Formula	Space group	System	Functional	Remark	Result
tetragonal SrTiO3	I4/mcm	Lu substituting for Ti, 1 in 8	HSE06	doubtful	total magnetization of the cell 1 μ_B
InAlTe3	Cc	Cd incorporated on the Al sublattice (Cd_Al), 1 in 6	r2SCAN	-	total magnetization of the cell 0.999 μ_B; maximum spin magnetic moment on a single atom 0.258 μ_B
InAl5N4As2	R3	Zn incorporated on the Al sublattice (Zn_Al) (site 2 of 3), 1 in 10	LDA	doubtful	total magnetization of the cell 0.250 μ_B; maximum spin magnetic moment on a single atom 0.047 μ_B
scheelite-type HfGeO4	-	Ru incorporated on the Hf sublattice (Ru_Hf), 1 in 4	AM05	-	total magnetization of the cell 2 μ_B; maximum spin magnetic moment on a single atom 1.479 μ_B